Calculated properties

tetragonal UNi2P2 (space group I4/mmm), neutral missing nickel atom (VNi), 25-atom cell by DFT (PBEsol) -> DOS near E_F (about ±0.4 eV) 1.327 states/eV per atom, spin polarization around the Fermi energy 43.32 %, total magnetization of the cell 8.034 μ_B, maximum local spin moment 1.494 μ_B
NbRh (space group Pmma), Co substituting for Rh (site 2 of 2), 1 in 12 by DFT (PBEsol) -> DOS near E_F (about ±0.4 eV) 0.903 states/eV per atom
Zr4VCN4 (space group Cm), Hf substituting for Zr (site 4 of 4), 1 in 12 by OFR2 -> DOS near E_F (about ±0.4 eV) 0.403 states/eV per atom
tetragonal Ba4Rh2Ag (space group I-42d), copper on the silver site (CuAg), 1 in 4 by r2SCAN+SOC -> DOS near E_F (about ±0.4 eV) 0.487 states/eV per atom